{"formula": "Cl1 I2 Ti1", "sg": "Cmcm", "case": "neutral missing Ti atom, vs. pure elements, 32 atoms/cell", "xc": "r2SCAN+D3(BJ)", "formation energy E_f [eV]": 2.78}
{"formula": "Ge1 Hf1 O4", "sg": "Cmmm", "case": "neutral missing Ge atom, vs. pure elements, 24 atoms/cell", "xc": "r²SCAN", "formation energy E_f [eV]": 11.34}
{"formula": "TiV2NiSi2 (titanium vanadium nickel silicide)", "sg": "R-3m", "case": "neutral missing Ni atom, vs. pure elements, 24 atoms/cell", "xc": "HSE", "remark": "doubtful: it includes the strain energy of another functional's geometry", "formation energy E_f [eV]": 0.34}
{"formula": "SrAl2As2 (strontium aluminum arsenide)", "sg": "P63/mmc", "case": "neutral missing As atom, vs. pure elements, 40 atoms/cell", "xc": "LDA", "remark": "doubtful: it includes the strain energy of another functional's geometry", "formation energy E_f [eV]": 3.42}
{"formula": "Ag4Cu3", "sg": "R-3m", "case": "neutral N interstitial, 28-atom cell, Cu-rich", "xc": "r²SCAN", "formation energy E_f [eV]": 1.04}
{"formula": "YSc3Al2N6 (yttrium scandium aluminum nitride)", "sg": "C2/m", "case": "neutral missing N atom (next to 2 Al and 4 Sc), vs. pure elements, 36 atoms/cell", "xc": "SevenNet-l3i5 (machine-learned potential)", "formation energy E_f [eV]": 3.12}
{"formula": "Ti-Co-Al compound Ti2CoAl", "sg": "I4/mmm", "case": "neutral Ti antisite on the Co site, vs. pure elements, 32 atoms/cell", "xc": "GGA-PBEsol", "formation energy E_f [eV]": 1.39}
{"formula": "InGa2AlAs4 (indium gallium aluminum arsenide)", "sg": "I-4", "case": "neutral missing Ga atom (site 1 of 2), vs. pure elements, 32 atoms/cell", "xc": "SevenNet-0 (machine-learned potential)", "formation energy E_f [eV]": 1.99}